Simulation summary

Crystal  Space group  Case  Theory  Remark  Result
Ge11Si  P1, No. 1  V_Ge^{0} defect (site 2 of 6), 36-site supercell  HSE06  -  calculated gap between filled and empty levels 0.000 eV
LiFeTi2O6  R3  neutral O vacancy (site 2 of 2), 40-atom cell  HSE06  not the ground state  calculated gap between filled and empty levels 0.726 eV; net spin moment of the cell 18 μB; largest spin moment on one atom 4.151 μB
SrCaS2O8  P-3m1  F substituting for O (1-fold site), 1 in 24  HSE06  -  calculated gap between filled and empty levels 2.859 eV; net spin moment of the cell 1 μB; largest spin moment on one atom 0.232 μB
barium magnesium tetrafluoride  Cmcm, No. 63  Cu_Mg defect, sublattice concentration 1/4  r²SCAN  -  calculated gap between filled and empty levels 1.636 eV